an isolated pair of neutral N and Y atoms, lowest electronic state found, head-on collision, by centre-of-mass energy | scalar-relativistic PBE0 (remark: not checked against measurements) | minimum interatomic separation R_min in a collision at 1 eV 1.358 Å | minimum interatomic separation R_min in a collision at 3 eV 1.308 Å | minimum interatomic separation R_min in a collision at 10 eV 1.194 Å | minimum interatomic separation R_min in a collision at 30 eV 1.036 Å | minimum interatomic separation R_min in a collision at 100 eV 0.830 Å | minimum interatomic separation R_min in a collision at 300 eV 0.625 Å